First-principles data

Compound  Symmetry  Theory  Result
Cs2ZnHfS4  Fddd  r2SCAN+SOC  valence spin splitting 0.00 meV; valence spin splitting coefficient α 0.00 eV Å; conduction spin splitting 0.00 meV; conduction spin splitting coefficient α 0.00 eV Å
Ca7V3N9  P21/m  r2SCAN+SOC  valence spin splitting 0.00 meV; valence spin splitting coefficient α 0.00 eV Å; conduction spin splitting 0.00 meV; conduction spin splitting coefficient α 0.00 eV Å
HgCd2S3  Cmc21  r2SCAN+SOC  valence spin splitting 0.00 meV; conduction spin splitting 0.00 meV
C10H13NO4  P-1  r2SCAN+SOC  valence spin splitting 0.00 meV; valence spin splitting coefficient α 0.00 eV Å; conduction spin splitting 0.00 meV; conduction spin splitting coefficient α 0.00 eV Å
TlHSeO3  P-1  r2SCAN+SOC  valence spin splitting 0.00 meV; valence spin splitting coefficient α 0.00 eV Å; conduction spin splitting 0.00 meV; conduction spin splitting coefficient α 0.00 eV Å
ilmenite-type TlSbO3  R-3  r2SCAN+SOC  valence spin splitting 0.00 meV; valence spin splitting coefficient α 0.00 eV Å; conduction spin splitting 0.00 meV; conduction spin splitting coefficient α 0.00 eV Å
RbBrCl  I4/mmm  r2SCAN+SOC  valence spin splitting 0.00 meV; valence spin splitting coefficient α 0.00 eV Å; conduction spin splitting 0.00 meV; conduction spin splitting coefficient α 0.00 eV Å
C15H10BrClO3  P-1  r2SCAN+SOC  valence spin splitting 0.00 meV; valence spin splitting coefficient α 0.00 eV Å; conduction spin splitting 0.00 meV; conduction spin splitting coefficient α 0.00 eV Å